Simulation summary

crystal & system & functional & remark & standard deviation over atoms of the initial-state Zn 1s shift [eV] & lowest initial-state Zn 1s binding-energy shift (relative to their mean) [eV] & highest initial-state Zn 1s binding-energy shift (relative to their mean) [eV] \\
\hline
a-Ga-Zn-O (cation ratio Ga:Zn = 1:2) & 48 Zn atoms, defect-free, melt-quenched sample 3 & r2SCAN & not checked against measurements; a learned potential made the glass & 0.35 & -0.83 & 0.72 \\